BaBe2As2 (I4/mmm) was studied in EV93, where its theoretical band gap equals 0.31 eV.